At the DFT (PBEsol) level, SrCaZnP2 [Cmc21, #36] (-3% biaxial (001) strain at constant perpendicular cell length) shows an E(ε) − E(0) of 22.15 meV per atom and an average in-plane normal stress (+ tensile, − compressive) of -5.447 GPa. According to DFT (r2SCAN), In4GaAlAs6 [Cm, #8] ((001)-plane biaxial strain: +1.6%) has an E(ε) − E(0) of 5.287 meV per atom and an average in-plane normal stress (+ tensile, − compressive) of 1.990 GPa. At the DFT (PBEsol) level, CsRbAg6Te4 [C2/m, #12] (-1.6% axial strain in the [001] direction) shows an E(ε) − E(0) of 0.416 meV per atom and a uniaxial stress (+ tensile, − compressive) of -0.227 GPa. According to MACE-MPA-0 (machine-learned potential), Mo4CrSi3 [I4/mcm, #140] ((100)-plane biaxial strain: -1%) has an E(ε) − E(0) of 3.786 meV per atom and an average in-plane normal stress (+ tensile, − compressive) of -4.537 GPa. At the EAM (force field) level, Zr2Co2Ni [Immm] (-1.6% biaxial strain in the (001) plane) shows an E(ε) − E(0) of 5.426 meV per atom and an average in-plane normal stress (+ tensile, − compressive) of -3.724 GPa. According to DFT (PBEsol), BaCd2P2 [P-3m1, #164] (+3% biaxial (11-20) strain at constant perpendicular cell length) has an E(ε) − E(0) of 17.56 meV per atom and an average in-plane normal stress (+ tensile, − compressive) of 3.655 GPa. At the rev-vdW-DF2 level, Hf2WS2Se4 [P3m1, #156] (+2.4% axial strain in the [1-100] direction) shows an E(ε) − E(0) of 4.644 meV per atom and a uniaxial stress (+ tensile, − compressive) of 2.873 GPa. At the DFT (PBEsol) level, AuCuBr6 [R-3, #148] (-3% biaxial (0001) strain at constant perpendicular cell length) shows an E(ε) − E(0) of 6.804 meV per atom and an average in-plane normal stress (+ tensile, − compressive) of -1.466 GPa. At the Vashishta (force field) level, SiC [P3m1] (+2% uniaxial strain along [1-100]) shows an E(ε) − E(0) of 4.114 meV per atom and a uniaxial stress (+ tensile, − compressive) of 6.390 GPa. According to DFT (PBEsol), barium aluminate [P6322, #182] (+1.2% axial strain in the [0001] direction) has an E(ε) − E(0) of 1.171 meV per atom and a uniaxial stress (+ tensile, − compressive) of 2.284 GPa. At the DFT (PBEsol) level, Ba2HfZrF12 [C222, #21] ((100)-plane biaxial strain: +0.5%) shows an E(ε) − E(0) of 0.164 meV per atom and an average in-plane normal stress (+ tensile, − compressive) of 0.898 GPa. At the DFT (PBEsol) level, ramsdellite TiO2 [Pnma] (+2% biaxial strain in the (100) plane, other dimensions held) shows an E(ε) − E(0) of 7.011 meV per atom and an average in-plane normal stress (+ tensile, − compressive) of 4.928 GPa.